Computed values

compound	symmetry	case	functional	remark	isotropic ²⁹Si hyperfine coupling a [MHz]	axial ²⁹Si hyperfine coupling b (A∥ = a + 2b) [MHz]
diamond cubic Si	Fd-3m	Pt on Si's site next to interstitial Na, charge 0, spin 1/2, about C1 symmetry, nucleus: Si with 4 Si at 2.35 to 2.50 Å and 1 Na at 2.74 Å, 3.89 Å from the atom with the most spin	PBEsol on HSE06 geometries	the ground state is unsure; the isotropic part lacks core polarization	-20.2	-2.94
α-quartz SiO2	P3221	B on Si's site next to S on O's site, charge 0, spin 1/2, about C1 symmetry, nucleus: Si with 3 O at 1.61 Å and 1 S at 2.09 Å, 2.09 Å from the atom with the most spin	HSE06	the isotropic part lacks core polarization	28.1	-0.48
4H-SiC	P63mc	Os on Si's site, 4H polytype, charge +2, spin 1, on the quasi-cubic site of Si, about C3v symmetry, nucleus: Si with 4 C at 1.87 to 1.94 Å, 3.16 Å from the atom with the most spin, mean of 9 alike	HSE06	the isotropic part lacks core polarization	-16.7	-2.77